Crystal & Symmetry & Case & Functional & Remark & Surface energy γ [J/m²] \\
\hline
hafnium zirconium nitride (HfZrN2) & P4/mmm, #123 & (110) surface plane, 4.6 Å thin film & SevenNet-0 (machine-learned potential) & - & 1.12 \\
LiH & Fm-3m & (110) surface, 5.6 Å film & PBE+D3 & doubtful: it includes the strain energy of another functional's geometry & 0.97 \\